## low-density a-InGaZnO4 (ρ = 5.24 g/cm³), O atom (bonded to 1 In, 1 Ga and 1 Zn; to 1 In and 2 Ga without the defect; 2.16 Å from the defect) at an O vacancy (charge +2; the missing O was bonded to 1 Ga and 3 Zn; nearest metals Zn at 1.8 Å, Ga at 2.0 Å, Zn at 2.8 Å, Zn at 2.8 Å and In at 3.5 Å)
r²SCAN results
remark: not checked against measurements; a learned potential made the glass; includes a lasting rearrangement of the glass; without the cell's charged background, about 0.2 eV higher per unit of positive charge; with the core hole its sign may differ
initial-state contribution to the O 1s binding energy shift from the average over O atoms in the defect-free film: 0.06 eV
initial-state chemical shift of the O 1s XPS binding energy from the same atom's defect-free value: -0.20 eV